| Crystal | Symmetry | System | Theory | Remark | Result |
|---|---|---|---|---|---|
| SrMgTiPt2 | I-4m2 | - | DFT-r2SCAN | - | field gradient Vzz (Pt) -26.4 ×10²¹ V/m²; field gradient's asymmetry (Pt) 0.33 |
| BaO4SrTi | I4mm | - | DFT-r2SCAN | - | electron polaron mass 2.3 m_e |
| AuCoZr2 | Amm2 | - | DFT-r2SCAN | - | mean spins by Hirshfeld partitioning (Co) 1.16 μB |
| AuI3 (auric iodide) | P-1 | - | r²SCAN+rVV10 | - | field gradient Vzz (Au) -4.69 ×10²¹ V/m²; field gradient's asymmetry (Au) 0.65; quadrupole coupling size (Au) 62.1 MHz; highest NQR line (Au) 33.1 MHz |
| film of PbSe(100) on GdInO3(10-10) | - | - | r²SCAN+rVV10 with HSE06 band edges | 4f levels left out; this method missed its lab check | conduction offset (film less substrate) -0.71 eV |
| Al2GeLaPt | I4mm | - | DFT-r2SCAN | - | field gradient Vzz (Pt) -2.93 ×10²¹ V/m²; field gradient's asymmetry (Pt) 0.00 |
| 1T-VS2 | P-3m1 | - | r²SCAN + SOC | - | orbital moments (spins along c, S) 0.002 μB; orbital moments (spins along a, S) 0.002 μB |
| Fe2Ni2W | C2/m | - | r²SCAN + SOC | - | magnetic anisotropy constant 2.25 MJ/m³ |
| NS3Sb3 | P63/m | - | r²SCAN+rVV10 shifted to the HSE06 gap | - | refractive index at 589 nm 2.89 |
| Sr3MgIrO6 | R-3c | - | r²SCAN shifted to the HSE06 gap | - | direct absorption at 589 nm 23 per μm |
| AuNbRhTa | P4mm | - | DFT-r2SCAN | - | field gradient Vzz (Au) -10.7 ×10²¹ V/m²; field gradient's asymmetry (Au) 0.00 |
| O5Pr2S2Ti2 | I4/mmm | - | DFT-HSE06 | - | undoped conductivity over relaxation time (a, 900 K) 5.2e-05 ×10¹⁸ per Ω m s |
| BLiSi2 | P42/nmc | hole carriers | HSE06 + SOC | - | Seebeck coefficient at 300 K (doping 1e+20 per cm³) 49 μV/K |
| bilayer with antimonene on top of BiClTe | - | - | r²SCAN+rVV10 with HSE06 band edges | - | electron barrier from the lower sheet into the upper 1.118 eV |
| IrNbRhTa | I-4m2 | - | DFT-r2SCAN | - | field gradient Vzz (Ta) -1.78 ×10²¹ V/m²; quadrupole coupling size (Ta) 136 MHz; highest NQR line (Ta) 29.2 MHz; field gradient Vzz (Nb) 0.36 ×10²¹ V/m² |
| Ba6Ga2Sb | Immm | - | DFT-r2SCAN | - | mean Bader charge (Ba) 0.90 e; mean Bader charge (Ga) -1.60 e; mean Bader charge (Sb) -2.01 e |
| LiBO2 | I-42d | B vacancy | DFT-HSE06 | - | transition level above valence band (+1/-1) 2.28 eV; transition level below conduction band (+1/-1) 6.93 eV |
| SrNi2F8 | C2 | - | r²SCAN+U | - | rms displacement along one axis at 0 K (Sr) 0.044 Å; rms displacement along one axis at 0 K (Ni) 0.038 Å; rms displacement along one axis at 0 K (F) 0.063 Å |
| ScSbTe3 | Pnma | - | r²SCAN + SOC | The undoped crystal's own electrons and holes change the coefficient by 10 μV/K or more up to 10¹⁸ per cm³ at 600 K and up to 10¹⁹ at 900 K, and the second set's often at heavier doping and lower temperature too. Those values hang on the gap, and on giving electrons and holes the same relaxation time. r2SCAN usually makes a gap too narrow. HSE06 gives these bands a gap of 0.95 eV | undoped Seebeck coefficient (c, 300 K) -150 μV/K |
| HfTe5 (hafnium pentatelluride) | Cmcm | n-type carriers | r²SCAN + SOC | The undoped crystal's own electrons and holes change the coefficient by 10 μV/K or more up to 10¹⁹ per cm³ at 300 K, up to 10²⁰ at 600 K and up to 10²⁰ at 900 K, and the second set's often at heavier doping and lower temperature too. Those values hang on the overlap, and on giving electrons and holes the same relaxation time. r2SCAN can close a real gap. HSE06 gives these bands a gap of 0.06 eV | Seebeck coefficient at 900 K (doping 1e+18 per cm³) -52 μV/K; Seebeck coefficient at 900 K (doping 1e+19 per cm³) -62 μV/K |
| β-lithium orthophosphate | - | - | DFT-r2SCAN | - | calculated non-polar reference's band gap 6.25 eV |
| Fe9Mg2Zr | R-3m | - | r²SCAN + SOC | - | orbital moments (spins along c, Zr) -0.024 μB; orbital moments (spins along a, Zr) -0.017 μB |
| Fe3IrPt2 | P4/mmm | 193Ir Mössbauer parameters | DFT-r2SCAN | - | quadrupole splitting (Ir) 0.60 mm/s; field gradient Vzz (Ir) 3.86 ×10²¹ V/m²; field gradient's asymmetry (Ir) 0.00 |
| N3ScY2 | P-3m1 | interstitial N | r²SCAN with HSE06 band edges | - | transition level above valence band (+2/+1) 0.44 eV |
| Pt2AuIn2 | Immm | 197Au Mössbauer spectrum | DFT-r2SCAN | - | quadrupole splitting (Au) 2.89 mm/s; field gradient Vzz (Au) 27.0 ×10²¹ V/m²; field gradient's asymmetry (Au) 0.22 |
| B2CIr2Np | I4/mmm | - | DFT-r2SCAN | - | quadrupole coupling size (B) 1.14 MHz; highest NQR line (B) 0.569 MHz; field gradient Vzz (C) -2.53 ×10²¹ V/m² |
| Ba2LaO6Ta | C2/m | antisite La on the Ba sublattice, in the growth regime where the defect forms most readily | r²SCAN with HSE06 band edges | further charges may be stable | formation energy with Fermi level at valence band top (charge +1) -3.34 eV |
| Ca12Al14O33 | I-4 | holes | r²SCAN + SOC | The holes are so heavy that they may hop rather than move in bands, which the calculation assumes | Seebeck coefficient at 600 K (doping 1e+21 per cm³) 114 μV/K |
| Cu2MgSiSe2S2 | Fmm2 | - | DFT-r2SCAN | - | rms displacement along one axis at 0 K (Cu) 0.054 Å; rms displacement along one axis at 0 K (Mg) 0.062 Å; rms displacement along one axis at 0 K (Si) 0.048 Å; rms displacement along one axis at 0 K (Se) 0.043 Å; rms displacement along one axis at 0 K (S) 0.051 Å |
| CuNi | P-6m2 | - | DFT-r2SCAN | - | Neel temperature 176 K; Curie Weiss temperature 190 K; fastest magnon speed 38 km/s |
| AuCuLa6 | I4/mmm | - | DFT-r2SCAN | - | quadrupole coupling size (Au) 76.9 MHz; highest NQR line (Au) 38.5 MHz |
| Sr(N3)2 (strontium diazide) | Fddd | T = 300 K | DFT-r2SCAN | - | frequency below which heat is carried in 100 nm grains (50%) 66 cm-1; frequency below which heat is carried in 100 nm grains (90%) 157 cm-1 |